Calculated properties

Compound & Symmetry & Case & Method & Result \\
\hline
NpAs2 & P4/nmm & neutral Np interstitial, 24-atom cell & TM & average DOS within approximately ±0.4 eV of the Fermi level 1.245 states/eV per atom; spin polarisation in the vicinity of the Fermi level 51.51 %; highest spin moment of any atom 3.209 μ_B \\
triclinic As1 In6 Sb5 & No. 1 & Ga_In (site 3 of 6), site fraction 1/18 & r2SCAN & lattice parameter a 4.562 Å; unit cell dimension b 9.142 Å; cell parameter along the c axis 10.23 Å; average distance from the impurity site to the 4 nearest atoms 2.670 Å; ΔV/V (per-atom volumes) -1.089 % \\